First-principles data

| Crystal | Space group | Case | Functional | Remark | Result |
|---|---|---|---|---|---|
| CuGe2P3 | Imm2 | - | AM05 | - | density of states N(E) averaged over approximately E_F ± 0.2 eV 0.068 states/eV per atom |
| VCu3 | Fm-3m | - | DFT-HSE06 | - | density of states N(E) averaged over approximately E_F ± 0.2 eV 0.354 states/eV per atom; Fermi velocity averaged over the Fermi surface 4.162 10⁵ m/s; Hill-averaged shear modulus G_H 55.17 GPa; Young's modulus (Voigt–Reuss–Hill average) 148.3 GPa; elastic stiffness constant C11 279.7 GPa; elastic stiffness constant C12 48.29 GPa |
| RhNiZn2 | P4/mmm | - | HSE03 | - | density of states N(E) averaged over approximately E_F ± 0.2 eV 0.263 states/eV per atom; Fermi velocity averaged over the Fermi surface 6.161 10⁵ m/s |
| TaW2VP4 | C2 | - | revTPSS | - | density of states N(E) averaged over approximately E_F ± 0.2 eV 0.470 states/eV per atom |
| CaNi2AgZn2 | P-3m1 | same cell size and shape as CaAu2AgZn2 | DFT-r2SCAN | - | density of states N(E) averaged over approximately E_F ± 0.2 eV 0.552 states/eV per atom |
| Zn3Sc2Os | P4/mmm | - | WC | doubtful | density of states N(E) averaged over approximately E_F ± 0.2 eV 0.363 states/eV per atom |
| Si2Ge3C | Imm2 | at 10 GPa | DFT (LDA) | - | density of states N(E) averaged over approximately E_F ± 0.2 eV 0.049 states/eV per atom |
| Y3Ru2Ni | P4/mmm | +1% biaxial strain in the (110) plane | TASK | - | density of states N(E) averaged over approximately E_F ± 0.2 eV 0.397 states/eV per atom |
| TiMo3B4 | Pmm2 | same cell size and shape as TiNb3B4 | GAM | - | density of states N(E) averaged over approximately E_F ± 0.2 eV 0.426 states/eV per atom |
| CaOs2Al3 | P4/mmm | - | r²SCAN+SOC | - | density of states N(E) averaged over approximately E_F ± 0.2 eV 0.646 states/eV per atom |
| B19 MoIr | - | (001) plane strained biaxially by +2%, remaining dimensions unchanged | vdW-DF2 | - | density of states N(E) averaged over approximately E_F ± 0.2 eV 0.822 states/eV per atom; Fermi velocity averaged over the Fermi surface 4.999 10⁵ m/s; total energy per atom referenced to zero strain 23.17 meV per atom; avg. in-plane stress (+ = tension) 11.14 GPa |
| Rh2GaGe | Fm-3m | same cell size and shape as Co2GaGe | DFT-HSE06 | - | density of states N(E) averaged over approximately E_F ± 0.2 eV 0.672 states/eV per atom; Fermi velocity averaged over the Fermi surface 3.319 10⁵ m/s |
| SrCdO2 | P4/mmm | - | DFT-PBEsol | - | density of states N(E) averaged over approximately E_F ± 0.2 eV 0.081 states/eV per atom |
| BeHgGe2As4 | I-42m | - | DFT-PBEsol | - | density of states N(E) averaged over approximately E_F ± 0.2 eV 0.072 states/eV per atom |
| barium antimonate | P4/mmm | -2% (001) biaxial strain | DFT-PBEsol | - | density of states N(E) averaged over approximately E_F ± 0.2 eV 0.214 states/eV per atom; total energy per atom referenced to zero strain 11.72 meV per atom; avg. in-plane stress (+ = tension) -6.932 GPa |
| Ti3RhZn2 | P4mm | - | WC | - | density of states N(E) averaged over approximately E_F ± 0.2 eV 0.698 states/eV per atom |